DFT results

Ca2As3 in P2/c by DFT (r2SCAN) → hole mass (at 15° from c) 0.44 m_e, hole mass (at 15° from the normal to the bc plane) 0.63 m_e, hole mass (along b) 0.99 m_e
PbPaUS6 in P-31c by r2SCAN+rVV10 → hole mass (in the ab plane) 0.48 m_e, hole mass (along c) 0.37 m_e